DFT results

## Ba3Al2P4 [Pnma]
DFT (r2SCAN) results
total magnetic moment per atom: 0.0 μB/atom

## Bi2SeS2 [R-3m]
DFT (r2SCAN) results
total magnetic moment per atom: 0.0 μB/atom